First-principles data

atomic H adsorbed on Ru(0001) precovered with 11.8 H per nm², 1.02 nm² cell / rev-vdW-DF2 / Bader charge on the adsorbate (net): -0.23 e / adsorption-induced work function shift Δφ: -0.01 eV / top harmonic vibrational frequency of the adsorbed species: 1133 cm-1